First-principles data

Formula	Symmetry	Case	Method	Remark	Result
extra Rh atom in hydrogenated amorphous silicon carbide (SiC:H) with 42% H	-	E_F halfway between the valence and conduction band edges	DFT-r2SCAN	not checked against measurements; the glass is a bond-switching model; no lower charge was tried	ground-state charge state -1 e
hydroxylated α-Al2O3(0001) slab bearing 15.3 bridging OH per square nanometer of surface	-	band of the O-H stretch of OH bonded to two Al (the higher in wavenumber of 2 such; 2 modes per cell) at the reacting site before the step O-H* + O-HfCl3* → (O)2HfCl2* + HCl (earlier: HfCl4 binds at O-H and loses Cl as HCl), 1.4 nm² supercell	rev-vdW-DF2	-	mean internuclear distance r of the bonds taking part in the stretch 0.969 Å
the reaction CH3CHC(C)O* → CH2CHC(C)O* + H* on Mo(321)	-	-	rev-vdW-DF2	not checked against measurements	reaction energy E_rxn, non-interacting separate adsorbates -0.74 eV
monoclinic hafnia	P21/c	In-for-Hf substitution, spin state with total moment 1 μB for defect charge 0 and 0 μB for defect charge -1	DD-r2SCAN	the same atoms are lower as another defect; such values missed their lab check	ħω_eff, charge state q = 0, along the 0/-1 configuration coordinate 28 meV; Franck–Condon shift d_FC in charge state -1, from the geometry of charge state 0 1.50 eV; electron–phonon coupling strength (Huang–Rhys factor) in charge state -1, from the geometry of charge state 0 43; ħω_eff, charge state q = -1, along the 0/-1 configuration coordinate 31 meV; emission linewidth at 0 K for electron capture by the 0 charge state 0.60 eV
gaseous Rh(O2CH)2⁺	-	singlet, cation of: bis(formato)rhodium	PBE0-D3(BJ)//ωB97X-D3(BJ)	a ground state's spin is unsure	singlet-to-triplet electronic energy change -0.14 eV
InGaZnO4 in the amorphous phase	-	O atom (bonded to 1 In, 1 Ga and 1 Zn; 3.25 Å from the defect) at an O vacancy (charge 0; the missing O was bonded to 1 In, 1 Ga and 2 Zn; nearest metals Zn at 1.5 Å, Ga at 2.0 Å, Zn at 2.3 Å, In at 2.9 Å and Ga at 3.3 Å)	DFT-r2SCAN	not checked against measurements; a learned potential made the glass; with the core hole its sign may differ	initial-state contribution to the O 1s binding energy shift from the average over O atoms in the defect-free film -0.59 eV; initial-state O 1s core-level binding energy shift relative to the same atom in the defect-free structure 0.15 eV
(101) surface of α-cristobalite SiO2 with a single-silanol density of 4.9 nm⁻²	-	N atom (in C3H10N, which has no bond to the surface; bonded to 2 H and 2 C; donating 2 H bonds to O) of reacted HNEtMe (turned into C3H10N (with H from the slab, with no bond to the surface)), coverage 0.61 × 10¹⁴ cm⁻²	PBEsol ΔSCF on r2SCAN+rVV10 geometries	its lab check passed, but had no case like this; other products may be lower	nitrogen 1s ionisation energy referred to the adsorbate-free surface's vacuum level after calibration against a single measured line 406.84 eV
cyclo[C(CH2CH3)(O)CCCHCH]* + O* → cyclo[C(CH2CH3)(O)CCCCH]* + OH* on Ru(10-15)	-	-	rev-vdW-DF2	-	C–H distance in the transition state, breaking bond 1.53 Å; transition-state H–O distance for the bond being formed 1.25 Å; absolute value of the transition-state imaginary frequency, frozen slab 1763 cm⁻¹; q_ads(TS), net Bader charge -2.11 e; change in forward activation energy on including zero-point energy -0.19 eV
3C-SiC	F-43m	Cl on C's site, charge +3	DFT-HSE06	from a small supercell, whose images affect the defect strongly	radial distance R of the 4 nearest Si atoms from Cl 2.26 Å; radial force constant k_r between Cl and each of its 4 nearest Si neighbours 3.1 eV/Å²
a-In–Ga–Zn–O with cation ratio In:Ga:Zn = 10:1:1	-	In atom (bonded to 6 O; 3.31 Å from the defect) at an O vacancy holding two H (charge 0; as two H on metals; the missing O was bonded to 4 In; nearest metals In at 2.1 Å, In at 2.2 Å, In at 2.3 Å, In at 2.3 Å and In at 3.4 Å)	DFT-r2SCAN	not checked against measurements; a learned potential made the glass; with the core hole its sign may differ	initial-state contribution to the In 1s binding energy shift from the average over In atoms in the defect-free film -0.61 eV; initial-state In 1s core-level binding energy shift relative to the same atom in the defect-free structure -0.06 eV
surface reaction SiH3I* → SiH2I* + H* on the Ni-terminated δ-Ni2Si(100) surface (axes b < a < c)	-	-	r2SCAN+rVV10//rev-vdW-DF2	the same calculation in rev-vdW-DF2 missed its lab check; it probably has a faster way to split	activation barrier relative to the adsorbed reactant 0.00 eV; transition-state energy referenced to the vapour-phase reactant -2.61 eV
the gas-phase reaction Cu(OEt) → CuH + MeCHO	-	-	transition-state theory on PBE0-D3(BJ)	not checked against measurements	common logarithm of the unimolecular rate coefficient in the high-pressure limit (s⁻¹), 200 °C 1.7; common logarithm of the unimolecular rate coefficient in the high-pressure limit (s⁻¹), 300 °C 3.7; common logarithm of the unimolecular rate coefficient in the high-pressure limit (s⁻¹), 400 °C 5.2